[r²SCAN+rVV10] glassy GaF₃, ligand transfer F* + SiCl4 → Cl* + SiFCl3, which hands Cl to a top Ga atom (originally bonded to 5 F), surface unit cell of 1.39 nm² (remark: not checked against measurements; one site of one small amorphous model): adsorption energy before reaction (negative if bound) = -0.52 eV, reaction energy (from the separated reactants to the separated products) = -0.90 eV, reaction energy (from the separated reactants to the adsorbed products, before desorption) = -1.34 eV, desorption energy of the gaseous product = 0.44 eV
[RPBE//r²SCAN+rVV10] (-111) surface of HfF₄, ligand transfer F* + AlCl(CH3)2 → Cl* + AlF(CH3)2, which hands Cl to a top Hf atom (originally bonded to 6 F), surface unit cell of 1.78 nm² (remark: not checked against measurements): adsorption energy before reaction (negative if bound) = -0.21 eV, reaction energy (from the separated reactants to the separated products) = 0.11 eV, reaction energy (from the separated reactants to the adsorbed products, before desorption) = 0.02 eV, desorption energy of the gaseous product = 0.08 eV
[HSE06-D3(BJ)//r²SCAN+rVV10] fluorinated wurtzite ZnO(10-10), with 11.9 F per nm², ligand transfer F* + SiBr(CH3)3 → Br* + SiF(CH3)3, which hands Br to a top Zn atom (originally bonded to 4 F and 1 O), 1.34 nm² cell (remark: not checked against measurements; the surface is metastable, as it has a lower form): adsorption energy before reaction (negative if bound) = -0.80 eV, reaction energy (from the separated reactants to the separated products) = -1.16 eV, reaction energy (from the separated reactants to the adsorbed products, before desorption) = -1.25 eV, desorption energy of the gaseous product = 0.09 eV
[r²SCAN+rVV10] clean Si(001)-2×1 with rebonded SB steps, reaction SnH4(g) → SnH3* + H* (dissociative adsorption) at the two atoms of the upper terrace's last dimer (bare Si and bare Si), 4.73 nm² cell (remark: not checked against measurements; a structure isn't fully relaxed; the steps were kept buckled, though a level form with spins is lower in some methods; the surface has already gained unpaired spins): adsorption energy before reaction (negative if bound) = -0.49 eV
[HSE06-D3(BJ)//r²SCAN+rVV10] non-crystalline InGaZnO₄ bearing 6.9 surface OH groups per nm², reaction O-ZnMe* + H2O → O-Zn(OH)* + CH4 (co-reactant's ligand exchange; following O-H* + ZnMe2 → O-ZnMe* + CH4; the grafted Zn is bonded to two O of the surface), 1.16 nm² surface cell (remark: not checked against measurements; one patch of a glass that a learned potential made): adsorption energy before reaction (negative if bound) = -0.89 eV, reaction energy (from the separated reactants to the separated products) = -0.08 eV, reaction energy (from the separated reactants to the separated products, at the best site found) = -0.89 eV, reaction energy (from the separated reactants to the adsorbed products, before desorption) = -0.36 eV, desorption energy of the gaseous product = 0.28 eV
[RPBE//r²SCAN+rVV10] hydroxylated monoclinic HfO2(-111), with 2.3 terminal OH, 2.3 bridging OH and 2.3 H2O per nm², reaction O-H* + ZnEt2 → O-ZnEt* + C2H6 (first ligand exchange), 1.31 nm² cell (remark: not checked against measurements): adsorption energy before reaction (negative if bound) = 1.02 eV, reaction energy (from the separated reactants to the separated products, at the best site found) = -0.79 eV
[rev-vdW-DF2//r²SCAN+rVV10] hydroxylated rutile SnO₂(110) with 4.7 terminal and 4.7 bridging OH groups per nm², reaction O-H* + Sn(tBu)(NMe2)3 → O-Sn(tBu)(NMe2)2* + HNMe2 (first ligand exchange), surface cell area 1.29 nm² (remark: not checked against measurements; sensitive to the slab's thickness): adsorption energy before reaction (negative if bound) = -0.97 eV, reaction energy (from the separated reactants to the separated products) = -0.78 eV, reaction energy (from the separated reactants to the separated products, at the best site found) = -1.12 eV, reaction energy (from the separated reactants to the adsorbed products, before desorption) = -1.54 eV, desorption energy of the gaseous product = 0.76 eV
[RPBE//r²SCAN+rVV10] pristine GaAs(001) c(4×4)β, reaction In(CH3)3(g) → In(CH3)2* + CH3* (dissociative adsorption) at the two atoms of one dimer (bare As and bare As), central dimer of the block, 1.28 nm² surface cell (remark: not checked against measurements): adsorption energy before reaction (negative if bound) = 0.20 eV, reaction energy (from the separated reactants to the product) = -0.13 eV
[HSE06-D3(BJ)//r²SCAN+rVV10] hydroxylated anatase TiO₂(001) surface with a terminal OH density of 4.7 nm⁻², reaction O-Ti(NMe2)3* + O3 → O-Ti(NMe2)2(NMeCH2-OOOH)* (oxidant's insertion; following O-H* + Ti(NMe2)4 → O-Ti(NMe2)3* + HNMe2; the grafted Ti is bonded to one O of the surface), surface cell area 1.28 nm² (remark: not checked against measurements; an electron probably moves on adsorption; the starting surface has a lower form; the surface has already gained unpaired spins): adsorption energy before reaction (negative if bound) = -0.90 eV
[rev-vdW-DF2//r²SCAN+rVV10] monoclinic ZrO₂(-111) bearing 4.5 bridging OH per nm² (hydroxylated), reaction O-H* + Zr(NEt2)4 → O-Zr(NEt2)3* + HNEt2 (first ligand exchange), 1.33 nm² surface cell (remark: not checked against measurements; includes a rearrangement of the surface): adsorption energy before reaction (negative if bound) = -1.68 eV
[rev-vdW-DF2//r²SCAN+rVV10] bare α-Al2O3(0001), reaction SiH2(NEt2)2 → SiH2(NEt2)* + NEt2* (dissociative adsorption), 1.37 nm² surface cell (remark: not checked against measurements): adsorption energy before reaction (negative if bound) = -3.15 eV, reaction energy (from the separated reactants to the product) = -1.69 eV, reaction energy (from the separated reactants to the product, at the best site found) = -1.84 eV
[r²SCAN+rVV10] bare In₀.₂₅Ga₀.₇₅N(10-10) surface, reaction Ga(CH3)3(g) → Ga(CH3)2* + CH3* (dissociative adsorption; Ga(CH3)2 goes to the N atom and CH3 to the Ga atom) at two bonded surface atoms (bare Ga and bare N), surface cell area 1.39 nm² (remark: not checked against measurements; one random arrangement of the alloy): adsorption energy before reaction (negative if bound) = -1.84 eV, reaction energy (from the separated reactants to the product) = -2.56 eV
[RPBE//r²SCAN+rVV10] bare InSb(110) surface, reaction GaCl3(g) → GaCl2* + Cl* (dissociative adsorption; GaCl2 goes to the Sb atom and Cl to the In atom) at two bonded surface atoms (bare In and bare Sb), surface cell area 1.80 nm² (remark: not checked against measurements): adsorption energy before reaction (negative if bound) = -1.00 eV, reaction energy (from the separated reactants to the product) = -0.55 eV
[RPBE//r²SCAN+rVV10] SiO₂(101) (α-cristobalite, 4.9 single silanols/nm²), reaction O-Sn(NMe2)3* + H2S → O-Sn(NMe2)2(SH)* + HNMe2 (co-reactant's ligand exchange; following O-H* + Sn(NMe2)4 → O-Sn(NMe2)3* + HNMe2; the grafted Sn is bonded to one O of the surface), 1.63 nm² surface cell (remark: not checked against measurements): adsorption energy before reaction (negative if bound) = -0.09 eV, reaction energy (from the separated reactants to the separated products) = -0.94 eV, reaction energy (from the separated reactants to the adsorbed products, before desorption) = 0.01 eV, desorption energy of the gaseous product = -0.95 eV
[rev-vdW-DF2//r²SCAN+rVV10] H-covered GaN(000-1) surface, reaction NH2(g) + H* → NH3(g) (abstraction by a radical) at a surface N atom, 0.75 ML H coverage, 1.05 nm² surface cell (remark: not checked against measurements): adsorption energy before reaction (negative if bound) = -0.44 eV, reaction energy (from the separated reactants to the separated products) = -0.22 eV, reaction energy (from the separated reactants to the adsorbed products, before desorption) = -0.65 eV, desorption energy of the gaseous product = 0.44 eV
[ωB97M-V//r²SCAN+rVV10] otherwise H-covered 4H-SiC(11-20), reaction H(g) + SiH2Cl* → SiH2* + HCl(g) (abstraction by a radical) at a surface Si atom, neighbouring C atom carrying H, lateral cell area 1.07 nm² (remark: not checked against measurements; the reference surface relaxed to a lower form): adsorption energy before reaction (negative if bound) = 0.02 eV, reaction energy (from the separated reactants to the separated products) = 0.17 eV
[RPBE//r²SCAN+rVV10] (110) surface of CuCl, ligand transfer Cl* + Hacnac → acnac* + HCl (acnac = 4-iminopent-2-en-2-olate), which hands acnac to a top Cu atom (originally bonded to 3 Cl), surface unit cell of 1.60 nm² (remark: not checked against measurements; other bonds change too; the whole slab distorted, so it may not be the real surface): adsorption energy before reaction (negative if bound) = 0.17 eV
[r²SCAN+rVV10] a-Si₂N₂O slab carrying 1.7 NH₂, 3.4 OH and 3.4 NH per nm² of surface, etch step (*N)(*O)2SiF + HF(g) → (*O)2SiF2 + *NH (HF breaking the Si-N back bond, with a neighbouring group of the surface as the proton's relay), reacting Si (pre-reaction bonds Si–F 1.59, Si–O 1.62/1.62, Si–N 1.70 Å), 1.70 Å bond broken, 1.18 nm² slab cell (remark: not checked against measurements; one patch of a glass that a learned potential made; one site of one small amorphous model; the surface is metastable, as it has a lower form): adsorption energy before reaction (negative if bound) = -0.83 eV
[RPBE//r²SCAN+rVV10] hydroxylated bixbyite In₂O₃ (111) bearing 3.4 bridging OH/nm², reaction O-H* + SiH2Cl2 → O-SiH2Cl* + HCl (first ligand exchange), 1.78 nm² surface cell (remark: not checked against measurements; includes a rearrangement of the surface): adsorption energy before reaction (negative if bound) = -0.35 eV
[r²SCAN+rVV10] beta-ZrF₄ (100), ligand transfer F* + TiCl4 → Cl* + TiFCl3, which hands Cl to a top Zr atom (originally bonded to 6 F; already with 2 Cl in place of as many F), surface unit cell of 1.54 nm² (remark: not checked against measurements): adsorption energy before reaction (negative if bound) = -0.85 eV
[rev-vdW-DF2//r²SCAN+rVV10] LiF(100), ligand transfer F* + SiFCl3 → Cl* + SiF2Cl2, which hands Cl to a top Li atom (originally bonded to 5 F), 1.18 nm² cell (remark: not checked against measurements): adsorption energy before reaction (negative if bound) = -0.30 eV, reaction energy (from the separated reactants to the separated products) = -0.13 eV, reaction energy (from the separated reactants to the adsorbed products, before desorption) = -0.34 eV, desorption energy of the gaseous product = 0.21 eV
[r²SCAN+rVV10] bare InAs(110) slab, etch step CHF3(g) → CHF2 (on 1 As) + F (on 1 In) (CHF3 breaking its C-F bond), 1.57 nm² supercell (remark: not checked against measurements): adsorption energy before reaction (negative if bound) = -0.32 eV, reaction energy (from the separated reactants to the product) = -0.47 eV
[rev-vdW-DF2//r²SCAN+rVV10] NH₂/NH-terminated a-Si₃N₄ (4.3 NH₂ nm⁻², 4.3 NH nm⁻²), etch step (*N)SiF3 + HCl(g) → *NH + SiClF3(g) (HCl breaking the last Si-N back bond; once the site has reacted with 2 HF), Si site with initial Si-F bond lengths of 1.57, 1.58 and 1.59 Å and Si-N of 1.68 Å, cleavage of the 1.68 Å bond, 1.16 nm² surface cell (remark: not checked against measurements; a proton is already shared or passed in the adsorbed state; one patch of a glass that a learned potential made; one site of one small amorphous model; the reference surface relaxed to a lower form; the surface is metastable, as it has a lower form): adsorption energy before reaction (negative if bound) = -1.03 eV
[rev-vdW-DF2//r²SCAN+rVV10] Ge(100)-(2×1), with one H on each dimer atom, reaction Ge-H* + AlMe2(OiPr) → Ge-Me* + AlHMe(OiPr) (ligand's swap with surface hydrogen), 1.28 nm² cell (remark: not checked against measurements): adsorption energy before reaction (negative if bound) = -0.54 eV, reaction energy (from the separated reactants to the separated products) = 0.09 eV, reaction energy (from the separated reactants to the adsorbed products, before desorption) = -0.32 eV, desorption energy of the gaseous product = 0.41 eV